Within r2SCAN+rVV10, Hf0.5Zr0.5O2 in the tetragonal P42/nmc structure with Zn replacing 3.12% of the cations, charge-balanced by vacancies on 1.56% of the O sites (lattice-matched to the polar phase's (111) plane under +2% biaxial strain, own minimum-energy orientation, cation disorder from a single Zr16Hf15ZnO63 SQS) (remark: the tetragonal cell is distorted, and is tetragonal only on average) is found to have a volume per cation site of 33.80 Å³ and a mean in-plane stress (positive if tensile) of 2.3 GPa. a shorted capacitor of polar (Pca21) ZrO2 (001) between O-ended RuO2(100) electrodes (8 cation planes thick, rutile RuO2 strained to fit the film, abrupt single-domain model, polarization counted from cubic fluorite, polarized from bottom to top, with one O moved from the film's outermost layer into the electrode at the bottom interface, one per 80 Å², neutral cell, planes counted from the interface that the polarization points away from) was studied in r2SCAN+rVV10 (remark: not checked against measurements; an electrode reconstructed; the film's middle turned into the tetragonal phase), where its defect-induced band shift relative to the Fermi level in cation plane 7 equals -0.43 eV and its defect-induced band shift relative to the Fermi level in cation plane 8 equals -0.25 eV. Within optB88-vdW//rev-vdW-DF2, SiH2CH3 adsorbed on Si-terminated MnP-type RhSi(011) (axes b < a < c) precovered with 4.4 PF3 per nm² (supercell area of 1.58 nm²) (remark: the same calculation in rev-vdW-DF2 missed its lab check on clean surfaces) is found to have a formation energy (against CH4(g), SiH4(g) and H2(g)) of -0.21 eV and a change in adsorption energy from the clean surface (positive if weaker) of 0.72 eV. The Sc_Sn defect in tetragonal rutile SnO2 (lowest-energy configuration for each charge state) was studied in HSEsol (remark: the supercell may bias an open shell's anisotropy; not checked against measurements), where its slope of the formation energy with tensile biaxial strain in the (001) plane (charge +1, Fermi level at the valence band top) equals -61 meV/% and its slope of the formation energy with tensile strain under uniaxial stress along [100] (charge +1, Fermi level at the valence band top) equals -12 meV/%.